Calculated properties

At the DFT-r2SCAN level, a H interstitial defect (H_i) in orthorhombic WScB4 (space group Pbam) (remark: may include the filling of a band) shows a binding energy Eb of one inserted H atom of -1.17 eV.